At the DFT (r2SCAN) level, a neutral Nb vacancy (VNb) (site 1 of 2) in Hf2Nb2WC5 (space group R3m, No. 160) (40-atom supercell) shows a mean outward shift of the defect site's first shell of neighbours of 0.070 Å and a largest shift of a host atom of 0.196 Å.

At the HISS level, a (11-20) slab of Ca2SnTe3 (space group P-3m1, No. 164) (film 13.4 angstroms in thickness) shows a calculated smallest direct gap of 1.957 eV.

According to DFT-LDA, a neutral Ga vacancy (VGa) (site 3 of 3) in InGa6P7 (space group Imm2, No. 44) (28-atom cell, chemical potentials of the pure elements) (remark: doubtful: it includes the strain energy of another functional's geometry) has a defect formation energy of 4.40 eV.

According to PET-MAD-S 1.6 (machine-learned potential), Na on the K site (NaK) in Fr2KAlCl6 (space group Fm-3m, No. 225) (1-in-4 replacement) has a substitution energy of 0.41 eV.